SrBiSbO6 (P-31m, #162), statistically disordered mixed crystal by r2SCAN -> formation energy -1.8 eV per atom
cubic scandia (Ia-3, #206), Zn interstitial defect, growth conditions giving the lowest defect formation energy by r2SCAN with HSE06 band edges (remark: further charges may be stable) -> formation energy with Fermi level in mid gap 2.44 eV